Calculated properties

| Crystal | System | Functional | Remark | C Bader charge (ground state) [e] | Final-state partial charge on C from Bader analysis, including the charge of the core hole [e] | ΔN_Bader of the adsorbate (core-hole state minus ground state, overestimates charge transfer) |
|---|---|---|---|---|---|---|
| bare amorphous InGaZnO4 | C atom (in C2H5; bonded to 2 H and C, and to In of the surface) of reacted InEt3 (split into C4H10In (on O) and C2H5 (on In)), coverage 0.86 per nm² | r2SCAN on r2SCAN+rVV10 geometries | one small patch, and a learned potential made the glass; other products may be lower | -0.35 | -1.16 | 0.44 |